Computed values

We ran PET-OMAD-S (machine-learned potential) on HgCuSe₂ in P3m1, trigonal and found that its bulk modulus is 60 GPa.